Q: What does BEEF-vdW on rescaled rev-vdW-DF2 geometries give for inward hopping of F atoms at the Al-terminated (001) facet of θ-CuAl2 (F coverage 9.6 nm⁻² (7 per cell), least strongly bound atom, lowest-energy adsorption site → lowest-energy subsurface site (depth ≤ 2.15 Å), others stay on the surface) (remark: not checked against measurements; the layer reconstructs the surface, and other reconstructions may be lower; a whole plane shifted sideways, so it may depend on the slab's size; the saddle leads to a state with a displaced host atom)?
A: The overall barrier height excluding zero-point energy is 1.40 eV.

Q: What does HSE06 on r2SCAN geometries give for a Zn atom (bonded to 4 O; to 5 O without the defect; 3.81 Å from the defect) at interstitial H (charge +1; as a hydroxyl; nearest metals Zn at 2.2 Å, In at 2.6 Å, In at 2.7 Å, In at 2.7 Å and In at 2.9 Å) in amorphous In-Zn-O with In:Zn = 1:1 (remark: such values missed their lab check; a learned potential made the glass)?
A: The ⁶⁷Zn NMR quadrupolar coupling parameter C_Q is 19.4 MHz.

Task: estimate the binary-encounter-Bethe (BEB) theory on G0W0 levels//ωB97X-D3(BJ) result for gaseous ReMe3 (name: trimethylrhenium) (remark: not checked against measurements).
Answer: Maxwellian EII rate coefficient at kT_e = 2 eV 1.8e-15 m³/s, Maxwellian EII rate coefficient at kT_e = 3 eV 8.6e-15 m³/s, Maxwellian EII rate coefficient at kT_e = 5 eV 3.9e-14 m³/s and Maxwellian EII rate coefficient at kT_e = 10 eV 1.6e-13 m³/s

Task: estimate the rev-vdW-DF2 result for CH3 adsorbed on Si-terminated tetragonal MoSi2(112) precovered with 3.6 (Cp) per nm² (periodic surface cell of 1.65 square nanometres) (remark: the search may have missed a lower arrangement of the layer).
Answer: Bader charge on the adsorbate (net) -0.64 e, work-function difference between the surface with and without the adsorbate 0.01 eV and largest harmonic frequency of the adsorbed species 3062 cm⁻¹

Task: estimate the harmonic transition-state theory on optB88-vdW//rev-vdW-DF2 result for Cl loss from adsorbed cyclo[CH(SiCl2)CHCHCHCH] to give adsorbed cyclo[CH(SiCl)CHCHCHCH] and adsorbed Cl on Sc/Si-terminated ScSi(010) (axes ordered c < a < b) (remark: the same calculation in rev-vdW-DF2 missed its lab check on barriers; the saddle is mainly another motion than the bond's breaking; further bonds break past the saddle).
Answer: log10(k_rev/s⁻¹) at 300 °C, per site at unit coverages 5.5

Task: estimate the LAK on r2SCAN geometries result for an In atom (bonded to 6 O at 2.12 to 2.33 Å) in amorphous In-Zn-O with In:Zn = 2:1 (pristine, quenched model 5) (remark: such values missed their lab check, which had only other elements; a learned potential made the glass).
Answer: ¹¹⁵In C_Q -157 MHz

Q: What does harmonic transition-state theory on optB88-vdW//rev-vdW-DF2 give for the reaction TiCpCl3* → Ti(cyclo[CCHCHCHCH])Cl3* + H* on Al-terminated γ-TiAl(110) precovered with 5.8 C2H5 per nm² (periodic surface cell of 1.37 square nanometres) (remark: the same calculation in rev-vdW-DF2 missed its lab check on clean surfaces' barriers; the surface itself rearranges; may include a further rebuilding of the surface; may be too fast, as any rise to the separated fragments isn't counted)?
A: The lg(k_fwd/s⁻¹) at 200 °C is -16.2, the lg(k_fwd/s⁻¹) at 300 °C is -11.3, the lg(k_fwd/s⁻¹) at 400 °C is -7.8 and the log10 of the reactive sticking coefficient at 300 °C, neglecting site blocking by the layer is -22.0.

Task: estimate the harmonic transition-state theory on RPBE//rev-vdW-DF2 result for the reaction acac* → CH3C(CH)O* + CH3CO* on Al-terminated NiAl(100) (acac: acetylacetonate) (remark: the barrier may be too low, as DFT didn't follow the whole path).
Answer: lg(k_fwd/s⁻¹) at 200 °C 12.7, lg(k_fwd/s⁻¹) at 300 °C 12.9, lg(k_fwd/s⁻¹) at 400 °C 13.1 and log10(k_rev/s⁻¹) at 300 °C, per site at unit coverages 3.7

Q: What does r2SCAN with HSE06 band edges give for a Se_O center in tetragonal lead(II) titanate (#99) (site 1b, first coordination shell 1 × Ti, average site–Ti distance 1.76 Å) (remark: an unsure finite-size correction; the host's gap is unsure)?
A: The E(+/6+) - E_VBM is 0.52 eV and the E_CBM - E(+/6+) is 2.54 eV.

Q: What does hybrid DFT (HSE06) give for the H_i–La_Hf center in m-hafnium(IV) oxide (lowest-energy structure taken separately for each charge) (remark: not checked against measurements)?
A: The Ω_rel for q = +1 with EF at the valence-band maximum is 14.2 Å³ and the relaxation volume for q = +1, EF at the CBM is 14.2 Å³.

Task: estimate the r2SCAN with semicore states result for an O atom (bonded to 1 In, 1 Ga and 1 Zn at 1.81 to 2.48 Å) in a-InGaZnO (In:Ga:Zn = 1:2:1) (pristine, quenched model 6) (remark: such values missed their lab check; a learned potential made the glass).
Answer: ¹⁷O quadrupole coupling constant (C_Q) -4.48 MHz

Task: estimate the r2SCAN+rVV10//rev-vdW-DF2 result for the decomposition of adsorbed Ni(CH3N(CH2)CH2CH2N(CH3)CH3) to an adsorbed Ni atom and adsorbed CH3N(CH2)CH2CH2N(CH3)CH3 on the Al-terminated (10-11) surface of Ni2Al3 (remark: this method puts whole depositions too far uphill).
Answer: energy change of the surface reaction, each species adsorbed on its own 0.12 eV